Simulation summary

WReS3Se, sheet / GGA-PBE (remark: doubtful) / work function 4.02 eV
zirconium tungsten titanium selenide (Zr2WTiSe8), isolated sheet / HSE (remark: doubtful: this k-mesh is coarse for a metal) / work function 5.19 eV
LiF2, sheet, on the lattice of AgF2 / PBE+U / work function 7.66 eV
GeSb2Te4, isolated sheet, +3% biaxial strain in its plane / PBEsol+SOC (remark: doubtful) / work function 4.69 eV
TaTeSe, isolated sheet / r²SCAN / work function 5.18 eV
copper selenide (CuSe), isolated sheet, on the lattice of FeSe / HSE (remark: doubtful: this k-mesh is coarse for a metal) / work function 5.97 eV
SnHfSe2Te2, isolated sheet, +0.5% biaxial strain in its plane / GGA-PBEsol (remark: doubtful) / work function 5.37 eV
iron selenide (FeSe), isolated sheet, +2% uniaxial strain along a shortest lattice vector / DFT-LDA (remark: doubtful) / work function 4.60 eV
GeSc2Te4, sheet / GGA-PBEsol / work function 4.95 eV
tantalum selenide (TaSe2), isolated sheet / r²SCAN / work function 5.49 eV
La2O2In2Se3S, sheet / revPBE+D3(BJ) (remark: doubtful) / work function 6.04 eV
TaWS2Se2, sheet, +1.5% biaxial strain in its plane / GGA-PBE (remark: doubtful) / work function 5.72 eV